First-principles data

monoclinic Ca4SrO5 (C2/m, #12) by DFT-r2SCAN → r2SCAN gap without the coupling 4.08 eV
triclinic C16H22ORu (P-1, #2) by DFT-r2SCAN → r2SCAN gap without the coupling 3.65 eV
monoclinic ZrAuKTe3 (P21/m, #11) by DFT-r2SCAN → r2SCAN gap without the coupling 0.11 eV
tetragonal Bi2MgYbCs2 (P-4m2, #115) by DFT-r2SCAN → r2SCAN gap without the coupling 0.13 eV
triclinic C15H10BrFO2S (P-1, #2) by DFT-r2SCAN → r2SCAN gap without the coupling 2.77 eV
orthorhombic C5H8Cu2N4 (Pna21, #33) by DFT-r2SCAN → r2SCAN gap without the coupling 2.43 eV
orthorhombic CuSbOSe (Aem2, #39) by DFT-r2SCAN → r2SCAN gap without the coupling 0.82 eV
monoclinic C10H16ClNO (P21, #4) by DFT-r2SCAN → r2SCAN gap without the coupling 4.42 eV